Calculated properties

- ordered In0.25Al0.75P (space group #215), C dopant on an In site, chemically ordered alloy: HSE06 shortest C–P separation, defect charge +1 1.98 Å, displacement of C from the lattice site in charge state +1 0.04 Å, shortest C–P separation, defect charge 0 1.90 Å, displacement of C from the lattice site in charge state 0 0.46 Å, shortest C–P separation, defect charge -1 1.84 Å, displacement of C from the lattice site in charge state -1 0.88 Å
- amorphous InGaZnO4 with 6.9 OH per nm², band of the rock of CH3 bonded to C (the highest in wavenumber of 3 such; one mode per cell) at the reacting site after the step O-AlMe(OiPr)* + H2O → O-Al(OH)(OiPr)* + CH4 (earlier: AlMe2(OiPr) monomer binds at O-H and loses Me as CH4), 1.2 nm² cell: rev-vdW-DF2 (remark: such values missed their lab check in r2SCAN+rVV10; one small patch, and a learned potential made the glass; the product may have lower forms) wave number (harmonic) 1162 1/cm
- elementary step N2H4* → NH2NH* + H* on N(CH3)2-covered Mo(110) with 4.5 preadsorbed N(CH3)2 per nm², 1.12 nm² surface supercell: r2SCAN+rVV10//rev-vdW-DF2 (remark: the same calculation in rev-vdW-DF2 missed its lab check on clean surfaces' barriers; the layer rearranges into a higher form than its reference, and a lower one may exist) E_a from the adsorbed reactant 0.43 eV, reverse barrier height, E_b,rev, from products at infinite separation on the surface 1.81 eV, ΔE_a,app (covered − clean), with gas-phase reference states 0.95 eV
- an adlayer of C2H5 on Al-terminated NiAl(100), 1.0 nm² cell: RPBE//rev-vdW-DF2 (remark: not checked against measurements; a forced packing, past saturation) ΔE_f per adsorbate at 10.0 nm^-2 vs. CH4(g) and H2(g), mean 2.48 eV, ΔE_f per adsorbate at 12.1 nm^-2 vs. CH4(g) and H2(g), mean 3.52 eV
- In-Zn-O in the amorphous phase (In:Zn at. ratio 2:1), O atom (bonded to 4 In; 3.96 Å from the defect) at interstitial H (charge +1; as a hydroxyl; nearest metals Zn at 2.4 Å, Zn at 2.5 Å, In at 2.6 Å, Zn at 2.6 Å and Zn at 3.0 Å): r2SCAN (remark: such values missed their lab check; a learned potential made the glass) ¹⁷O quadrupole coupling constant (C_Q) -2.83 MHz, EFG asymmetry parameter η 0.49
- rhodium metal(650) slab (space group #225), unreconstructed (110) vicinal: r2SCAN+rVV10 on rescaled PBEsol geometries (remark: not checked against measurements; run without spin, though a magnetic state lies lower) γ_surf 3.1 J m-2
- amorphous Ga-Zn oxide (Ga:Zn = 1:2), Zn atom (bonded to 4 O; 3.60 Å from the defect) at interstitial H (charge +1; as a hydroxyl; nearest metals Ga at 2.2 Å, Ga at 2.4 Å, Zn at 2.5 Å, Zn at 2.7 Å and Zn at 2.9 Å): HSE06 on r2SCAN geometries (remark: such values missed their lab check; a learned potential made the glass) electric quadrupole interaction constant C_Q(⁶⁷Zn) 27.3 MHz
- ZrO2:(Sc,Cl) in the polar Pca2₁ phase, 3.12% cation-site Sc and 1.56% anion-site Cl, σ = 0, one Zr31ScO63Cl SQS supercell, coherent polarization reversal with polar/spacer layer exchange: r2SCAN (remark: the same calculation in r2SCAN+rVV10 missed its lab check; another path to the same state is lower; real films switch at far lower fields) intrinsic coercive field for forward switching, from the steepest slope of the energy path 11.1 MV/cm, ideal coercive field from the steepest point of the switching energy profile, backward 8.2 MV/cm